DFT results

| Compound | Symmetry | Case | Theory | Remark | Result |
|---|---|---|---|---|---|
| orthorhombic ordered Hg0.5Cd0.5Te | Pmn2_1, no. 31 | - | r2SCAN+rVV10 and r2SCAN | - | largest shear thickness coupling k2 0.4 %; largest clamped film e31f 0.16 C/m²; largest harvesting figure 0.2 GPa |
| tetragonal AgCd2AlO4 | I-42m, no. 121 | mobile holes (h⁺) | HSE06+SOC | - | Seebeck coefficient at 300 K (doping 1e+18 per cm³) 725 μV/K; Seebeck coefficient at 300 K (doping 1e+19 per cm³) 527 μV/K; Seebeck coefficient at 300 K (doping 1e+20 per cm³) 330 μV/K; Seebeck coefficient at 300 K (doping 1e+21 per cm³) 145 μV/K |
| smirnite (Bi2O2(TeO3)) | - | - | r2SCAN+rVV10 and r2SCAN | signs depend on the cell's orientation | piezoelectric stress coefficient (e15) 0.66 C/m²; piezoelectric stress coefficient (e24) -0.03 C/m²; piezoelectric stress coefficient (e31) -0.02 C/m²; piezoelectric stress coefficient (e32) -0.19 C/m²; piezoelectric stress coefficient (e33) 0.38 C/m² |
| tetrarooseveltite (BiAsO4) | - | mobile holes (h⁺) | HSE06+SOC | - | Seebeck coefficient at 900 K (doping 1e+18 per cm³) 775 μV/K; Seebeck coefficient at 900 K (doping 1e+19 per cm³) 577 μV/K; Seebeck coefficient at 900 K (doping 1e+20 per cm³) 379 μV/K; Seebeck coefficient at 900 K (doping 1e+21 per cm³) 188 μV/K |
| orthorhombic KP4N7 | Pnma, no. 62 | - | r2SCAN | - | mean on site force constant (K) 34 N/m; mean on site force constant (P) 793 N/m; mean on site force constant (N) 478 N/m |
| trigonal SrSiTeO6 | P312, no. 149 | - | r2SCAN | signs depend on the cell's orientation | piezoelectric strain coefficient (d14) -4.4 pC/N; piezoelectric strain coefficient (d22) -1.8 pC/N |
| cubic Mn2Rh2O7 | Fd-3m, no. 227 | - | r2SCAN+U | has imaginary modes; may be too low, without LO-TO splitting | highest phonon frequency 772 cm-1 |
| Ag2CdSiSe2S2 | Fmm2 | electrons | HSE06+SOC | - | Seebeck coefficient at 300 K (doping 1e+18 per cm³) -278 μV/K; Seebeck coefficient at 300 K (doping 1e+19 per cm³) -109 μV/K; Seebeck coefficient at 300 K (doping 1e+20 per cm³) -29 μV/K |